Cu<sub>2</sub>CdSiS<sub>4</sub> (001) (P-1, #2) by r2SCAN+rVV10 -> valence band maximum below the vacuum level 5.42 eV
Ca<sub>3</sub>B<sub>2</sub>N<sub>4</sub> (R-3m, #166) by r2SCAN -> net magnetization 0.00 μB/atom
Sr<sub>3</sub>Cu<sub>4</sub>Tc<sub>2</sub>O<sub>5</sub>S<sub>4</sub> (C2/m, #12) by r2SCAN -> enthalpy of formation -1.55 eV per atom
Pb<sub>2</sub>Sc<sub>4</sub>HfO<sub>12</sub> (P-1, #2) by r2SCAN -> net magnetization 0.00 μB/atom
ZnScGaTiO<sub>6</sub> (P-1, #2) by r2SCAN -> modulus of rigidity (G) 62 GPa, Young's modulus E 163 GPa
Rh<sub>5</sub>Bi<sub>8</sub> (100) (P-1, #2) by r2SCAN (remark: on (100), next to Rh) -> r2SCAN E<sub>act</sub> for surface dissociation of CH<sub>4</sub> (gas-phase initial state) 0.40 eV, r2SCAN CH<sub>4</sub>* dissociation barrier 0.72 eV, TS energy for CH<sub>4</sub> bond scission calculated with the r2SCAN meta-GGA 0.40 eV, r2SCAN dissociative adsorption energy of CH<sub>4</sub> (adjacent fragments) 0.26 eV
Co<sub>3</sub>WN<sub>4</sub> (Pmn2<sub>1</sub>, #31) by r2SCAN -> net magnetization 0.00 μB/atom
NaCaBiWO6 (R3), (10-17) surface by r2SCAN (remark: perhaps lowered by a distortion) -> surface energy σ 0.80 J m⁻²
Fe<sub>3</sub>Pd (Fm-3m, #225) by r2SCAN -> modulus of rigidity (G) 68 GPa, Young's modulus E 180 GPa
Li<sub>2</sub>BeZnGa<sub>2</sub>As<sub>4</sub> (P-4m2, #115) by r2SCAN+rVV10 -> effective static dielectric constant seen by a point charge 13.8
RhTeBr (001) (Pmmn, #59) by r2SCAN+rVV10 -> surface energy σ 0.16 J m⁻²
GeW<sub>2</sub>TeSe<sub>4</sub> (P3, #143) by r2SCAN -> density ρ 7.09 g/cm3, cohesive energy per atom 4.47 eV per atom
NiPdCuIn (111) (Pmmm, #47), ISPIN = 1 by r2SCAN -> surface energy σ 1.32 J m⁻²
Ni<sub>2</sub>PdGa<sub>3</sub> (Cmmm, #65) by r2SCAN -> net magnetization 0.00 μB/atom
Ho2O3 (C2/m) by r2SCAN -> modulus of rigidity (G) 74 GPa, Young's modulus E 193 GPa; vs experiment: Ho2O3 (Ia-3): Young's modulus = 172 GPa (ceramic, 298 K, extrapolated to zero porosity); Ho2O3 (Mn2O3 type, Ia-3): shear modulus = 65.64 GPa (polycrystal, 298 K, resonance)
Li<sub>2</sub>PbTeO<sub>6</sub> (P312, #149) by r2SCAN+rVV10 -> theoretical VBM–CBM gap 0.93 eV
Sc<sub>2</sub>TaS<sub>6</sub> (10-17) (R-3, #148) by vdW-DF-cx -> surface energy σ 0.35 J m⁻²
Hg<sub>3</sub>In<sub>2</sub>As<sub>4</sub>Se<sub>12</sub> (P-42c, #112) by r2SCAN+rVV10 -> volume 30.9 Å³/atom
ZnBeTe<sub>2</sub> (R3m, #160) by r2SCAN -> volume 25.6 Å³/atom
Ag<sub>4</sub>MgAl<sub>3</sub>O<sub>8</sub> (10-11) (R-3m, #166), slab: large by the study of adsorption in BEEF-vdW (on RPBE's structures) -> BEEF-vdW error estimate for E<sub>ads</sub>(O) 0.13 eV, BEEF-vdW ensemble spread in ΔE<sub>ads</sub>(OOH) 0.39 eV, BEEF-vdW error estimate for the adsorption energy of O relative to that of OOH 0.30 eV
Heusler Ru<sub>2</sub>HfAl (210) by r2SCAN -> surface energy σ 2.53 J m⁻²
PbZr<sub>2</sub>N<sub>2</sub> (P4/nmm, #129) by r2SCAN -> volume 16.1 Å³/atom
Ba<sub>2</sub>Be<sub>2</sub>HfO<sub>6</sub> (C2/m, #12) by r2SCAN -> theoretical VBM–CBM gap 5.19 eV
Cs<sub>2</sub>Ca<sub>6</sub>Au<sub>2</sub>PbSb<sub>3</sub> (P4mm, #99) by r2SCAN+rVV10 -> volume 33.4 Å³/atom